{"compound": "rhombohedral Au3TeBr", "space_group": "R3m", "method": "r2SCAN+D4", "magnetic moment [μB per atom]": 0.0}